We ran r2SCAN on Al4P3Sb [Amm2] (-2.4% uniaxial strain along [100]) and found that its cell volume per atom is 22 Å³/atom.